Computed values

[PET-MAD-S 1.6 (machine-learned potential)] Be2Zn3Se4Te [R3m] (remark: without LO-TO splitting): highest zone-center phonon frequency = 533 cm-1
[MACE-MPA-0 (machine-learned potential)] BiCdO2I [I4mm, #107] (remark: without LO-TO splitting): highest zone-center phonon frequency = 440 cm-1
[SevenNet-l3i5 (machine-learned potential)] Rh2Ta [Cmcm, #63], biaxially strained by -2.4% in the (010) plane (remark: without LO-TO splitting): highest zone-center phonon frequency = 213 cm-1
[SevenNet-l3i5 (machine-learned potential)] Sn2GeSi9 [P3m1, #156] (remark: without LO-TO splitting): highest zone-center phonon frequency = 428 cm-1
[PET-OMAD-S (machine-learned potential)] ZnHgS2 [Pmn21], -1.5% biaxial strain in the (001) plane (remark: without LO-TO splitting): highest zone-center phonon frequency = 332 cm-1
[r2SCAN] BiBa2K2Sb [P-4m2, #115], biaxially strained by -2.25% in the (100) plane (remark: without LO-TO splitting): highest zone-center phonon frequency = 132 cm-1
[SevenNet-0 (machine-learned potential)] HfTaAl2 [Cmmm], on the lattice of TiTaAl2 (remark: without LO-TO splitting): highest zone-center phonon frequency = 345 cm-1
[PET-OMAD-S (machine-learned potential)] Sr3SSe2 [P-3m1, #164] (remark: without LO-TO splitting): highest zone-center phonon frequency = 232 cm-1